r2SCAN predicts that ScIrRhGa [F-43m] (on the lattice of ScIrCoGa) has a DOS near E_F (about ±0.2 eV) of 0.116 states/eV per atom.
rev-vdW-DF2 predicts that WIr3 [Pm-3m] has a calculated electronic band gap of 0.00 eV.